First-principles data

1. Ca2La2Ru [P4/mmm]: r²SCAN+SOC density of states within about 0.4 eV of the Fermi level 0.907 states/eV per atom
2. Cu2InSe2S [Cc], neutral Se vacancy (next to 3 Cu and 1 In), 36-atom cell: HSE06 density of states within about 0.4 eV of the Fermi level 0.336 states/eV per atom
3. V4CP2N [P-3m1]: LDA density of states within about 0.4 eV of the Fermi level 0.635 states/eV per atom
4. Mn2FeCo2Ni7 [P4mm]: vdW-DF2 density of states within about 0.4 eV of the Fermi level 1.136 states/eV per atom, spin polarisation near the Fermi level 11.59 %, largest spin moment on one atom 2.993 μB
5. BaIrGa2 [P63/mmc]: HSE06 density of states within about 0.4 eV of the Fermi level 0.518 states/eV per atom
6. TaSiTe [P4/nmm]: r²SCAN+rVV10 density of states within about 0.4 eV of the Fermi level 0.406 states/eV per atom
7. ZrRhAl2 [P4/mmm], aluminum-site tin (Sn_Al), 1 in 16: PBEsol density of states within about 0.4 eV of the Fermi level 0.552 states/eV per atom
8. MgZr2Al [P4/mmm], neutral Zr vacancy, 36-atom cell: r²SCAN density of states within about 0.4 eV of the Fermi level 0.757 states/eV per atom
9. 2H-niobium disulfide [P63/mmc], niobium-site cerium (Ce_Nb), 25% Ce: r²SCAN+D3(BJ) density of states within about 0.4 eV of the Fermi level 0.620 states/eV per atom
10. antiperovskite Sc3InN: TM density of states within about 0.4 eV of the Fermi level 0.471 states/eV per atom
11. ReMo3S4Se4 [Imm2], neutral Re antisite on the Se site (next to 3 Mo), 24-atom cell: r²SCAN+rVV10 density of states within about 0.4 eV of the Fermi level 0.464 states/eV per atom
12. Ca2Pt3NiGe4 [C222], germanium-site lead (Pb_Ge) (site 2 of 3), 1 in 12: PBEsol density of states within about 0.4 eV of the Fermi level 0.523 states/eV per atom
13. Sc8Se3S4 [C2/m], sulfur-site nitrogen (N_S) (site 3 of 3), 1 in 8: r²SCAN density of states within about 0.4 eV of the Fermi level 0.489 states/eV per atom
14. CaIrO4 [P21/c]: PBEsol density of states within about 0.4 eV of the Fermi level 0.665 states/eV per atom, spin polarisation near the Fermi level 10.20 %, largest spin moment on one atom 0.280 μB
15. Mg5Ga4Al4 [P-1], neutral gallium vacancy (V_Ga), 26-atom cell: r²SCAN+rVV10 density of states within about 0.4 eV of the Fermi level 0.376 states/eV per atom
16. Pt2S3 (platinum sesquisulfide) [R-3m]: r²SCAN+D3(BJ) density of states within about 0.4 eV of the Fermi level 0.223 states/eV per atom
17. Co3Si [P63/mmc], cobalt-site niobium (Nb_Co), 1 in 18: HSE06 density of states within about 0.4 eV of the Fermi level 0.458 states/eV per atom
18. MgZr3N [Cmcm], neutral nitrogen interstitial (N_i), 30-atom cell: HSE06 density of states within about 0.4 eV of the Fermi level 0.433 states/eV per atom
19. In7Te [Fm-3m], neutral indium antisite on the tellurium site (In_Te), 32-atom cell: optPBE-vdW density of states within about 0.4 eV of the Fermi level 0.450 states/eV per atom
20. BaPt4In6 [P-6m2]: HSE06 density of states within about 0.4 eV of the Fermi level 0.296 states/eV per atom
21. α-TiAu: PBEsol density of states within about 0.4 eV of the Fermi level 0.589 states/eV per atom
22. CaPtIn5 [P4/mmm]: PBEsol density of states within about 0.4 eV of the Fermi level 0.342 states/eV per atom
23. Hf4CuGaC2 [P-6m2]: HSE06 density of states within about 0.4 eV of the Fermi level 0.397 states/eV per atom
24. D019 Mn3Ge, manganese-site sodium (Na_Mn), 1 in 18: HSE06 density of states within about 0.4 eV of the Fermi level 0.461 states/eV per atom, spin polarisation near the Fermi level -51.24 %, net spin moment of the cell 68.56 μB, largest spin moment on one atom 4.189 μB